DFT results

Cu2Rh7Sr3 [#166] (P = 2.5 GPa) was studied in mBEEF, where its mean density of states in a window of roughly ±0.4 eV centred on EF equals 0.993 states/eV per atom. Ti6Si2BC [#12] (+2% (001) biaxial strain) was studied in DFT-r2SCAN, where its longest Si bond length in the first coordination shell equals 3.355 Å and its ε⊥ (normal to the (001) plane) equals -1.098 %. Within DFT-r2SCAN, Ni4HfS4 [#121] (+1% (110) biaxial strain) is found to have a mean density of states in a window of roughly ±0.2 eV centred on EF of 0.850 states/eV per atom, a strain energy of 1.343 meV atom⁻¹ and an average in-plane normal stress (+ tensile, − compressive) of 1.295 GPa. Within PET-MAD-S 1.6 (machine-learned potential), ordered Sn0.375Ge0.625Se [#8] (Cm-ordered, unlike-pair fraction 25%) (remark: doubtful: it includes the strain energy of another functional's geometry) is found to have a formation energy of -0.3 eV per atom.